Computed values

TaCo4Ga3 (space group I4/mmm)
functional: PBEsol
electronic DOS in a window of about ±0.2 eV centered on the Fermi energy: 0.391 states/eV per atom
DOS spin polarization near EF: 37.96 %
VRH shear modulus G: 90.24 GPa
Hill Young's modulus EH: 236.8 GPa
elastic stiffness coefficient c11: 343.6 GPa
elastic stiffness coefficient c12: 113.0 GPa

SmNi2B2C (space group I4/mmm)
functional: HSE06
net magnetic moment μ: 0.77 μB/atom

PbVAsO6 (11-20) (space group P312), 7.5-Å-thick slab
functional: HSE06
computed band gap: 3.20 eV

SrPtH4 (space group Immm)
functional: r2SCAN
cell parameter a: 4.240 angstrom
unit-cell edge length b: 4.934 angstrom
cell parameter along the c axis: 7.074 angstrom

calcium tungstate (100) (space group I41/amd), 7.4-Å-thick slab
functional: HSE06
computed band gap: 6.20 eV

BaCu2S2 (space group Pnma), (001) surface, 5.1 Å film
functional: HSE06
E_surf: 0.51 J m⁻²

KAgCl3 (space group C2/c), neutral silver vacancy, 30-atom simulation cell
functional: r²SCAN+D3(BJ)-ATM
remark: doubtful
net magnetic moment of the simulation cell (spin only): 1 μ_B
largest atomic spin magnetic moment: 0.163 μ_B

NbBC (space group P-6m2)
functional: MS-B86bl
volume: 9.2 A^3/atom

LaAu5 (space group P6/mmm)
functional: r2SCAN
electronic DOS in a window of about ±0.4 eV centered on the Fermi energy: 0.527 states/eV per atom

Mg5YAg6 (001) (space group P2/m), 14.2-Å-thick slab
functional: r²SCAN+D3(BJ)+SOC
E_surf: 1.18 J m⁻²

InAl5N3P3 (space group P3m1), silicon-for-nitrogen substitution (site 1 of 3), substitution level 1/12
functional: r2SCAN
electronic DOS in a window of about ±0.4 eV centered on the Fermi energy: 0.049 states/eV per atom

Ga5As3Se3 (space group Pmm2), S substituting for As (site 1 of 2), 1 in 12
functional: rVV10
substitutional energy: 0.00 eV

BaTiP2S8 (space group P-3), neutral Cu interstitial, 36-atom cell
functional: r2SCAN
net magnetic moment of the simulation cell (spin only): 1 μ_B
largest atomic spin magnetic moment: 0.291 μ_B

Ga5AlAsSb5 (space group Pm), B substituting for Ga (site 5 of 5), 1 in 20
functional: LDA
remark: doubtful: it includes the strain energy of another functional's geometry
substitutional energy: 2.13 eV

Na3Ba3As2Bi, film, in (10-10) orientation,, thickness t ≈ 7 Å (ordered-cell indices)
functional: PBEsol
electron affinity (EA): 2.10 eV

Ti5Sn4 (space group P63/mcm), neutral tin vacancy (9-fold site), Ti-rich environment, 36 atoms per supercell
functional: PBEsol
energy of formation: 2.82 eV

Zr4FeNi (space group I422), cobalt-for-iron substitution, substitution level 1/4
functional: PBEsol
electronic DOS in a window of about ±0.4 eV centered on the Fermi energy: 1.219 states/eV per atom

Hf3TaSe8 (space group P-3m1), neutral hafnium vacancy (site 2 of 2), 36-atom simulation cell
functional: rVV10
electronic DOS in a window of about ±0.4 eV centered on the Fermi energy: 0.467 states/eV per atom

AgSeO3 (space group P-1), two-dimensional (2D) nanosheet, 1 monolayer
functional: r²SCAN+D3(BJ)
electron affinity (EA): 6.16 eV

V6MoFe (space group P4/mmm), neutral Fe-on-V antisite (site 2 of 3), 32-atom cell
functional: r2SCAN
electronic DOS in a window of about ±0.4 eV centered on the Fermi energy: 0.922 states/eV per atom

PtPdTe2Se2 (space group P21/c), phosphorus-for-selenium substitution, substitution level 1/8
functional: HSE06
computed electronic gap between occupied and empty levels: 0.000 eV

MoSi2-type Ti2Pd (space group I4/mmm), Ag substituting for Ti, 1 in 18
functional: PBEsol
substitutional energy: 1.18 eV

iron (0001) (space group R-3m), 7.7-Å-thick slab
functional: r2SCAN
electronic DOS in a window of about ±0.2 eV centered on the Fermi energy: 1.077 states/eV per atom
DOS spin polarization near EF: -75.15 %
largest atomic spin magnetic moment: 2.804 μ_B

Pt3Bi4Te2 (space group P31m), iodine-for-tellurium substitution, substitution level 1/6
functional: HSE06
electronic DOS in a window of about ±0.4 eV centered on the Fermi energy: 0.355 states/eV per atom